Computed values

orthorhombic Ba₄Co₂Cr₂O₉ [Fmm2, No. 42] | PBE+U | largest local spin magnetic moment μ_spin 2.900 μ_B
corundum-type In2O3 [R-3c] | DFT (PBE) | lowest optical-branch frequency at the BZ center (negative for an imaginary mode) 117.1 cm-1
Ru2Si [Pnma], +2% biaxial strain in the (100) plane, other dimensions held | DFT (PBEsol) | DOS within ~0.4 eV of EF 0.829 states/eV per atom | strain energy per atom 21.02 meV per atom | half-trace of the in-plane stress tensor (compression negative) 12.33 GPa
GeSn2N4 [P21/m] | SevenNet-l3i5 (machine-learned potential) | B0 122 GPa
monoclinic GeSSe [P2₁/m, No. 11] | PBE+D3(BJ) | formation energy per atom -0.26 eV atom⁻¹
SnGe2O6 [C222], on the lattice of SnSi2O6 | DFT (PBE) | me* 0.42 m0
SrPbHf2O6 [Pmm2], +3% biaxial strain in the (001) plane | PBE0@PBE | calculated band gap Eg 5.11 eV
Sb₂Se₂Te, ultrathin sheet, +0.75% in-plane biaxial strain | DFT (r2SCAN) | reciprocal of the direction-averaged inverse hole effective mass 0.478 m0